the Sc-Mg-In compound Sc3Mg3In2 [#123] was studied in r2SCAN+rVV10 (remark: the magnetic order is undecided), where its net magnetic moment μ equals 0.00 μB/atom.